Simulation summary

| crystal | space group | case | theory | result |
|---|---|---|---|---|
| NbV4B6 | Cmmm | Fe substituting for V (site 2 of 2), 1 in 16 | hybrid DFT (HSE06) | density of electronic states g(E) within roughly 0.4 eV on either side of the Fermi level 0.258 states/eV per atom; spin polarization near the Fermi level -0.64 %; net spin magnetisation per cell 3.528 Bohr magnetons; maximum site-projected spin moment 3.034 Bohr magnetons |
| Mg2SSe | Pmmn | (010) surface, 5.3 Å film | hybrid DFT (HSE06) | ionization potential (IP) 5.87 eV |